When thortveitite-type In2Ge2O7 is calculated with HSE06+BSE, the BSE refractive index at 589 nm is 1.954. When Be2AsN3 (Cmc2_1) (on the lattice of Be2PN3) is calculated with HSE06+BSE, the BSE refractive index at 589 nm is 2.214. When orthorhombic perovskite BaTiO3 is calculated with HSE06+BSE, the BSE refractive index at 589 nm is 2.451. As measured, it has a refractive index of 2.395 (orthorhombic, at 589 nm, least principal value). We ran HSE06+BSE on Ba3Y4O9 (R3) (+2% biaxial strain in the (10-10) plane) and found that its BSE refractive index at 589 nm is 2.085.